Computed values

| crystal | system | method | remark | energetically favored charge state with the Fermi level at the top of the valence band of amorphous InGaZnO₄ [e] | charge state of lowest formation energy at the conduction band minimum of amorphous InGaZnO₄ [e] |
|---|---|---|---|---|---|
| O vacancy with 2 added H near the a-SiO₂/a-InGaZnO₄ interface (model 2) | 1.7 angstroms inside the SiO₂ (amorphous) from interface 1 | HSE06 | one site in one model; shallow levels aren't counted; the passivant doesn't stay bonded at the defect; includes a wider rearrangement of the stack; its depth differs with its charge | 4 | 0.00 |